Simulation summary

Crystal; Case; Method; Remark; ε(+5/+4) − E_VBM, a-InGaZn4O7 [eV]
defect complex of an oxygen vacancy and an added nitrogen atom near the a-HfO2/a-InGaZn4O7 heterointerface; at a depth of 1.0 Å in amorphous HfO2 from interface 1; HISS; "one site in one model; a metastable level in HSE06; includes a wider rearrangement of the stack; the same calculation in HSE06 missed its lab check"; 2.81